First-principles data

HSE06 on r2SCAN geometries predicts that an O atom (bonded to 1 In, 1 Ga and 2 Zn; to 2 In and 2 Zn without the defect; 1.90 Å from the defect) at an O vacancy (charge 0; the missing O was bonded to 2 In, 1 Ga and 1 Zn; nearest metals In at 1.9 Å, Zn at 2.0 Å, Ga at 2.0 Å, In at 2.1 Å and Zn at 3.3 Å) in non-crystalline InGaZnO4 (remark: such values missed their lab check; a learned potential made the glass) has a ¹⁷O NMR quadrupolar coupling parameter C_Q of 3.01 MHz.